Simulation summary

SiCl2I* → SiClI* + Cl* on the Si-terminated C54-TiSi2(111) surface by harmonic transition-state theory on optB88-vdW//rev-vdW-DF2 (remark: the same calculation in rev-vdW-DF2 missed its lab check on barriers) → log10 of the forward rate constant in s⁻¹ (200 °C) 10.1, log10 of the forward rate constant in s⁻¹ (300 °C) 10.5, log10 of the forward rate constant in s⁻¹ (400 °C) 10.8, log10 of the backward rate constant in s⁻¹ (300 °C, per site at unit coverages) 11.4